The band of the antisymmetric Ru-C stretch of CH bonded to two C and Ru (mixed with the skeletal bend at CH bonded to two C and Ru; 2 modes per cell) at the reacting site after the step RuCp2 → Ru(C5H5)* + C5H5* on Ru(0001), with a quarter layer of O in hcp hollows (2×2) (1.0 nm² cell) was studied in GGA-PBEsol (remark: the product may have lower forms), where its mean length of the bonds involved in the stretch equals 2.165 angstrom.
Within r2SCAN+rVV10, an unsupported 6-cation-layer Hf0.5Zr0.5O2 (101) slab cleaved from the tetragonal P42/nmc phase (indexed on a 3.6 × 3.6 × 5.2 Å cell, Hf and Zr in alternate planes, bare, doped with 1 Si for Hf per 45 Å² cell, dopants in the outermost cation layer) (remark: this method missed its lab check; the doped film is only metastable) is found to have a segregation energy relative to the film center (negative = favorable) of -0.179 eV per Si.
The B-Si pair (B_Si–Si_Hf) in hafnon (HfO4Si) (q = -1, point group Cs) was studied in RPBE at r2SCAN's lattice, where its average B–O bond length (2 bonds of the defect B, 96-site supercell, single k-point) equals 1.454 angstrom.
the loss of one H atom from adsorbed CF3C(O)2CHC(CF3)O to the Ir(100) surface, leaving CF3C(O)2CC(CF3)O* and H* was studied in harmonic transition-state theory on rev-vdW-DF2 (remark: this method missed its lab check on barriers), where its log10 of the forward rate coefficient in s⁻¹ at 200 °C equals 7.8, its log10 of the forward rate coefficient in s⁻¹ at 300 °C equals 8.7, its log10 of the forward rate coefficient in s⁻¹ at 400 °C equals 9.4 and its common logarithm of the rate constant of the back reaction in s⁻¹ per site, at 300 °C and unit coverages equals 5.8.
Within r2SCAN+rVV10 with HSE06 band edges, a Mn dopant on a Bi site in rhombohedral Bi2Te3 (under the most favourable growth conditions for the dopant, Δμ_Mn = -1.18 eV and Δμ_Bi = -0.55 eV relative to the elemental phases) (remark: not checked against measurements) is found to have an E_f(q = 0, E_F = E_VBM) of 0.66 eV, an E_f(q = -1, E_F = E_VBM) of 0.73 eV and a midgap formation energy of 0.31 eV.
P at an interstitial site in Al2Au (space group Fm-3m, cubic) (most stable, P-for-Au kick-out, P surrounded by 8 Al, host Au relaxed off lattice sites, μ_P from PH3 with loss of H2) was studied in r²SCAN (remark: not checked against measurements; the lowest interstitial has a host atom off its site, which may take a high barrier to reach; in the undisturbed crystal it would dissolve less, bind to vacancies more strongly and perhaps move faster), where its solution energy without ZPE correction equals 1.75 eV and its dissolution energy including zero-point vibrational energy equals 1.55 eV.
An ordered monolayer of the thiol C8H18S (R-SH → RS* + ½ H2, R = octyl) on bare CoSi2(111), ending in a Si-Co-Si trilayer (5.47 molecules/nm², 2 per cell) was studied in rev-vdW-DF2 (remark: this kind of calculation missed its lab check; such changes were mostly too negative), where its work function difference (coated minus uncoated) equals -2.39 eV.
Within a mean-field microkinetic model on optB88-vdW//rev-vdW-DF2 (worse than guessing on published processes), thermal ALD of nickel on Ni(111) from nickelocene, then N2H4 (doses: 10 Pa for 2 s then 100 Pa for 10 s, with 5 s purges) (remark: this model missed its lab check; the model has no sink for the precursor's carbon, so any that stays limits growth; saturation is unsure, as dense layers rebuild the surface; no growth of Ni, with solid C favoured; that may be false, as this functional puts deposition too far uphill) is found to have a net Ni atom uptake per ALD cycle at 100 °C of 0.00 atoms/nm² and a net Ni atom uptake per ALD cycle at 200 °C of 0.00 atoms/nm².
Within r²SCAN, an added N atom at a regular Si-Si bond near the Si4O5N2/Si(001) interface (at a depth of 0.1 Å in amorphous Si4O5N2 from interface 2) (remark: one site in one model; one charge is only metastable; the defect moves or rebonds away from this site; the same calculation in HSE06 missed its lab check) is found to have a (+1/0) charge transition level above the Si VBM of -0.01 eV.
A Pd dopant on a Nb site in NNb2 (space group P-31m, trigonal) (chemical potentials bounded by the elemental phases or spontaneous vacancy formation, competing compounds not considered) was studied in r²SCAN (remark: not checked against measurements), where its solution energy of Pd under Nb-rich conditions, relative to bulk Pd equals 2.34 eV and its solution energy of Pd under N-rich conditions, relative to bulk Pd equals 0.77 eV.
Within rev-vdW-DF2, the band of the torsion of OH bonded to Ge (mixed with the Ge-O stretch of OH bonded to Ge; the higher in wavenumber of 2 such; one mode per cell) at the reacting site after the step Ge-O-H* + Hf(NMe2)4 → Ge-O-Hf(NMe2)3* + HNMe2 (earlier: GeCl4 binds at O-H and loses Cl as HCl, then H2O replaces the grafted group's Cl with OH, releasing HCl (three times)) on (101) surface of α-cristobalite SiO2 with 4.9 Q³ silanols/nm² (1.6 nm² per periodic cell) (remark: such values missed their lab check in r2SCAN+rVV10; the product may have lower forms) is found to have a harmonic frequency of 812 cm^-1.
Nb migration by the vacancy mechanism in IrAl (space group Pm-3m) (on Al's site, paired with a vacancy of Al) was studied in RPBE on r2SCAN geometries (remark: not checked against measurements; may not be converged with the cell's size), where its impurity–vacancy binding energy (positive if attractive) equals 0.24 eV.
The recoil ejection of HfCl from the surface of originally bare monoclinic HfO2(-111) on which O has been replaced by 2 Cl at 0.8 per nm² (kick along the outward surface normal applied to HfCl as a unit, bridging ligands included, 5 Hf-O, 1 Hf-Cl and 1 Cl-Hf surface bonds, Hf 1.77 Å beneath the topmost atom, 1.31 nm² supercell, T = 0 K) was studied in r2SCAN molecular dynamics (remark: not checked against measurements; may be off, as the trajectory didn't conserve energy well), where its estimated asymptotic outward kinetic energy of HfCl2O for an initial recoil energy of 19.6 eV equals 0.50 eV.
Within GGA-PBEsol, ruthenium diffusion along the Σ5 (310)[001] symmetric tilt grain boundary in fcc rhodium (remark: the same calculation in r2SCAN missed its lab check; may depend on the cell's width) is found to have a [1-30] diffusion activation energy, migration plus any defect formation of 1.70 eV.
vacant N site near the boundary between Al2SiO5 and GaN(0001) (6.2 Å into the GaN from interface 2, the N face, (000-1), of GaN against Al2SiO5, total charge +1, reaction: the N vacancy + H2 → 2 H on its cations) was studied in r²SCAN (remark: one path at one site in one model; the H2 is bound to the site; the start was held apart, and is no minimum; a doubtful saddle; no saddle lies above both ends; not checked against measurements), where its barrier for the forward reaction equals 0.00 eV.
Within ωB97X-D3(BJ), gaseous Cu(acac)(py)⁺ (doublet, cation of: (acetylacetonato)(pyridine)copper) is found to have a zero-point vibrational energy of 5.617 eV.